Calculated properties

Compound & Symmetry & Method & Remark & Formation energy from the elements [eV per atom] & observed \\
\hline
VSn2S3Se3 & #156 & PBE & doubtful: it includes the strain energy of another functional's geometry & -0.4 & - \\
Mg2ZrTiO6 & #87 & r2SCAN+rVV10 & - & -3.0 & - \\
In2PtBi2 & #15 & PET-OMat-S (machine-learned potential) & - & -0.2 & - \\
Sb2POCl & #129 & r2SCAN & doubtful: it includes the strain energy of another functional's geometry & -0.6 & - \\
Ga2InSbAs2 & #156 & vdW-DF-C09 & - & -0.1 & - \\
ZrTaSe2Te2 & #10 & PBEsol & - & -0.8 & - \\
PtCu3Al8 & #21 & rSCAN & doubtful: it includes the strain energy of another functional's geometry & -0.3 & - \\
SnSi5 & #12 & LDA & - & 0.1 & - \\
anatase-type stannic oxide & - & TPSS & doubtful: it includes the strain energy of another functional's geometry & -1.7 & SnO2 (tetragonal, P42/mnm): formation enthalpy -577.63 kJ/mol, or -1.9956 eV/atom (298 K) \\
PbSi9 & #119 & PBEsol & - & 0.1 & - \\
perovskite NaCoF3 & - & PBE+U & - & -2.6 & - \\
tetrapalladium sulfide & #114 & r2SCAN & - & -0.2 & formation enthalpy -16.5 kcal/mol, or -0.143 eV/atom (298 K) \\